{"compound": "UPdSn", "space_group": "P63/mmc", "method": "PBEsol", "calculated band gap Eg [eV]": 0.00, "measured": "band gap 0 eV (CaIn2 type, a metal, no gap)"}
{"compound": "BaCo₃Cu₂", "space_group": "P6/mmm, no. 191", "method": "PBEsol", "calculated band gap Eg [eV]": 0.00}
{"compound": "NbAl₂", "space_group": "P6₄22, no. 181", "system": "at the lattice parameters of WAl₂", "method": "optB86b-vdW", "calculated band gap Eg [eV]": 0.00}
{"compound": "C2H4N2S2", "space_group": "P21/c", "method": "r²SCAN", "calculated band gap Eg [eV]": 2.52}
{"compound": "ZrPd₆Ga", "space_group": "Cmmm, no. 65", "system": "chemically ordered, Cmmm", "method": "HSE06", "calculated band gap Eg [eV]": 0.00}
{"compound": "Mo₃WO₁₂", "space_group": "Cm, no. 8", "system": "(001)-plane biaxial strain: +1%", "method": "evGW@r²SCAN", "calculated band gap Eg [eV]": 3.91}
{"compound": "CaCoSb₂", "space_group": "P4/nmm, no. 129", "system": "external pressure of 4 GPa", "method": "HSE06", "calculated band gap Eg [eV]": 0.00}
{"compound": "C14H12N2O4", "space_group": "P-1", "system": "+1.6% biaxial strain in the (001) plane, other dimensions held", "method": "DD-RSH-CAM", "calculated band gap Eg [eV]": 5.86}
{"compound": "TiNb₅Ga₂C₂", "space_group": "Amm2, no. 38", "system": "at the lattice parameters of Zr₅TiGa₂C₂", "method": "AM05", "calculated band gap Eg [eV]": 0.00}
{"compound": "Bi₃SbSeTe₅", "space_group": "Pm, no. 6", "system": "(001)-plane biaxial strain: +0.5%", "method": "r²SCAN+D3(BJ)", "calculated band gap Eg [eV]": 0.42}
{"compound": "PbGe₃C₂", "space_group": "P3m1, no. 156", "method": "HSE06", "calculated band gap Eg [eV]": 0.00}
{"compound": "CsRbPtH₄", "space_group": "I4̄m2, no. 119", "system": "+2% uniaxial deformation along [100]", "method": "r²SCAN", "calculated band gap Eg [eV]": 2.82}
{"compound": "YTiF₆", "space_group": "Fm3̄m, no. 225", "method": "PBEsol+SOC", "calculated band gap Eg [eV]": 0.00}
{"compound": "B2PAs", "space_group": "I-42d", "system": "+0.8% uniaxial strain along [001]", "method": "r²SCAN+rVV10", "calculated band gap Eg [eV]": 1.35}
{"compound": "Ta₃NbW₂C₃", "space_group": "P3m1, no. 156", "method": "PBEsol", "calculated band gap Eg [eV]": 0.00}
{"compound": "USbBi", "space_group": "P4/nmm, no. 129", "system": "(001)-plane biaxial strain: +2.4%", "method": "HISS", "calculated band gap Eg [eV]": 0.00}
{"compound": "InGaPAs", "space_group": "Pm, no. 6", "method": "LDA", "remark": "doubtful: the gap is so narrow that the bands may be crossed or inverted", "calculated band gap Eg [eV]": 0.10}
{"compound": "Hg₂ZnTe₃", "space_group": "Immm, no. 71", "method": "r²SCAN+rVV10", "calculated band gap Eg [eV]": 0.00}
{"compound": "Mg₂CdPbSeTe₃", "space_group": "Pm, no. 6", "method": "r²SCANh", "calculated band gap Eg [eV]": 1.95}
{"compound": "FeCo₂Ni₂", "space_group": "R3m, no. 160", "system": "(0001)-plane biaxial strain: +1.5%", "method": "PBEsol", "calculated band gap Eg [eV]": 0.00}
{"compound": "NbSn₂S₃Te₂Se", "space_group": "Cm, no. 8", "method": "rVV10", "calculated band gap Eg [eV]": 0.00}
{"compound": "Ge₂STe₃", "space_group": "P3̄m1, no. 164", "system": "at the lattice parameters of Hf₂STe₃", "method": "r²SCAN+rVV10", "calculated band gap Eg [eV]": 0.00}
{"compound": "C₃BrN", "space_group": "P2₁/m, no. 11", "system": "external pressure of 2 GPa", "method": "DD-r²SCANH", "calculated band gap Eg [eV]": 5.49}
{"compound": "Ge3Si", "space_group": "C2/m", "method": "HSE06@PBE", "calculated band gap Eg [eV]": 0.97}